V_O near the a-Y2O3/a-SiO2 interface (1.3 Å deep in the a-Y2O3 layer measured from interface 1, bonded to 4 Y) was studied in HSE06 (remark: one site in one model; not converged with the cell's size; a lower structure may be missing; this method missed its lab check), where its +2/+1 CTL referenced to the VBM of amorphous Y2O3 equals 3.73 eV, its (+2/+1) charge transition level below the CBM of amorphous Y2O3 equals 1.43 eV, its +2/+1 CTL referenced to the VBM of amorphous SiO2 equals 5.19 eV and its (+2/+1) charge transition level below the CBM of amorphous SiO2 equals 2.28 eV.

dissociation of adsorbed SiH3CH3 into adsorbed CH3 and SiH3 on the Si-terminated (112) surface of tetragonal MoSi2 carrying 8.1 Cl atoms per nm² (supercell area of 1.24 nm²) was studied in harmonic transition-state theory on r2SCAN+rVV10//rev-vdW-DF2 (remark: the same calculation in rev-vdW-DF2 missed its lab check on clean surfaces' barriers; the layer has a lower arrangement that the search missed; the surface itself rearranges; the layer rearranges into a higher form than its reference, and a lower one may exist; may include a further rebuilding of the surface), where its log10 of the reactive sticking coefficient at 300 °C, neglecting site blocking by the layer equals -25.1.

Gallium replacing titanium (GaTi) in PZT 50/50 (Pb2ZrTiO6) [R3m] was studied in r²SCAN, where its QTAIM charge of the Ga atom with the defect in the +1 charge state equals 2.03 e.

Within r2SCAN with HSE06 band edges, Be on Ti's site in tetragonal PbTiO3 [P4mm] (with the pure elements as reservoirs) (remark: not checked against measurements) is found to have an E_form (EF at midgap) of 4.07 eV and a stable charge state q at midgap EF of -2 e.

an extra W atom in borosilicate glass with four B to 15 Si (mean over cells' lowest sites) was studied in HSE06 on r2SCAN geometries (remark: not checked against measurements; the glass is a bond-switching model), where its (2+/3+) triple donor level above the valence band equals 1.16 eV, its (1+/2+) double donor level above the valence band equals 2.79 eV and its (0/1+) donor level above the valence band equals 3.54 eV.

Within RPBE//r2SCAN+rVV10, the removal of one surface atom as SiCl4(g) on initially bare Si(111), with adatoms and rest atoms (2×2), after adsorbing 3.9 HCl per nm² (1.53 nm² cell) (remark: not checked against measurements; a rebuilt layer, which a real surface needn't reach; an upper bound) is found to have an E_removal (easiest site found, any ligands from the surface) of 5.17 eV.

Within rev-vdW-DF2, the band of the Al-Cl stretch of Cl bonded to Al (one mode per cell) at the reacting site before the step MoCl4* → MoCl3* + Cl* (earlier: MoCl5 dissociates at its bond to Cl) on bare Al(111) (1.1 nm² cell) (remark: not checked against measurements) is found to have an IR band intensity per simulation cell (electric field along the surface normal) of 12 km/mol.

Within PBEsol on rescaled r2SCAN geometries, an extra C atom in amorphous Ru72B28 (in one cell, at the highest saddle of the easiest endless path, with nearby atoms Ru 1.87, Ru 1.91, Ru 1.96, Ru 2.22 Å away, without zero-point energy) (remark: not checked against measurements; for H in metallic glasses such barriers are mostly above the measured ones; a learned potential made the glass) is found to have a permeation barrier per C atom with respect to diamond of 1.96 eV.

Within LAK on r2SCAN geometries, an O atom (bonded to 1 Ga and 2 Zn; 3.11 Å from the defect) at interstitial H (charge +1; as a hydroxyl; nearest metals Zn at 2.4 Å, Zn at 2.5 Å, Zn at 2.5 Å, Zn at 2.6 Å and Zn at 2.6 Å) in amorphous Ga-Zn oxide (Ga:Zn = 1:5) (remark: such values missed their lab check; a learned potential made the glass) is found to have a ¹⁷O quadrupole coupling C_Q (eQV_zz/h) of 5.64 MHz.

the reaction Ru(CH2CHCHCH2)(PhEt)* + O* → Ru(CH2CHCHCH2)* + cyclo[C(CH2CH3)(O)CHCHCHCHCH]* on Ru(0001) (PhEt: ethylbenzene) was studied in harmonic transition-state theory on r2SCAN+rVV10//rev-vdW-DF2 (remark: the same calculation in rev-vdW-DF2 missed its lab check on barriers; a bond is so stretched that an adsorbate may be little more than its pieces; the saddle is only one stage's, and another may be higher; a lower path, on which other bonds change too, may exist; the barrier may be far too high, as the path may not begin at the reactant's lowest pose; the path may not begin at the reactant's pose; DFT didn't follow the whole path), where its log10(kf/s⁻¹) at 200 °C, per site at unit coverages equals -11.3, its log10(kf/s⁻¹) at 300 °C, per site at unit coverages equals -7.1 and its log10(kf/s⁻¹) at 400 °C, per site at unit coverages equals -4.2.

Within HSE06 on r2SCAN geometries, an O atom (bonded to 1 In, 1 Ga and 1 Zn at 1.91 to 2.10 Å) in a-In–Ga–Zn–O with cation ratio In:Ga:Zn = 1:4:1 (pristine, quenched model 4) (remark: such values missed their lab check; a learned potential made the glass) is found to have a ¹⁷O quadrupole coupling C_Q (eQV_zz/h) of 5.25 MHz.

Within HSE06 on r2SCAN geometries, an O atom (bonded to 2 Ga and 2 Zn; to 1 Ga and 2 Zn without the defect; 3.10 Å from the defect) at interstitial H (charge -1; as H on metal; nearest metals Zn at 1.7 Å, Zn at 1.7 Å, Ga at 3.1 Å, Ga at 3.2 Å and Ga at 3.4 Å) in amorphous oxide of Ga and Zn in the atomic ratio 1:1 (remark: such values missed their lab check; a learned potential made the glass; usually not the lowest form at this charge) is found to have a ¹⁷O quadrupole coupling C_Q (eQV_zz/h) of -2.99 MHz.